DFT results

With r2SCAN meta-GGA, we obtain for a neutral gold vacancy in AuIrV₆ (space group #200) (32-atom simulation cell) a mean outward shift of the defect site's first shell of neighbours of -0.066 Å and a largest shift of a host atom of 0.067 Å.
Calculations on a neutral zirconium antisite on the calcium site in Ca₆Se₈Zr (space group #225) (30-atom simulation cell) with r2SCAN meta-GGA yield a mean outward shift of the defect site's first shell of neighbours of -0.108 Å and a largest shift of a host atom of 0.121 Å.
With r2SCAN meta-GGA, we obtain for a neutral Zn-on-Cu antisite in Ca3Cu2Zn2Sb4 (space group P-3m1) (44-atom cell) a mean outward shift of the defect site's first shell of neighbours of 0.044 Å and a largest shift of a host atom of 0.070 Å.
Calculations on a neutral Nb-on-Fe antisite (next to 6 Fe, 4 Nb and 2 Y) in YNb3Fe8 (space group P3m1) (36-atom cell) with r2SCAN meta-GGA yield a mean outward shift of the defect site's first shell of neighbours of 0.055 Å and a largest shift of a host atom of 0.087 Å.